First-principles data

Crystal; System; Method; Remark; Result
L21 Cu2ZrAl; -; r²SCAN + SOC; not checked against measurements; squared intraband plasma frequency in energy units, ħ²ω_p² 30.0 eV²
a-InGaZnO (In:Ga:Zn = 4:1:1); "O atom (of a hydroxyl; neighbours Zn at 2.02 Å (which has 4 O), In at 2.25 Å (5 O), In at 2.40 Å (5 O); H at 0.992 Å; 0.99 Å from the defect) at interstitial H (charge +1; as a hydroxyl; nearest metals Zn at 2.5 Å, In at 2.6 Å, Ga at 2.6 Å, In at 2.7 Å and In at 3.0 Å)"; HSE06 ΔSCF on r²SCAN geometries; "a learned potential made the glass; without the cell's charged background, about 0.2 eV higher per unit of positive charge"; ΔEB(O 1s) with respect to the pristine-film O average 1.48 eV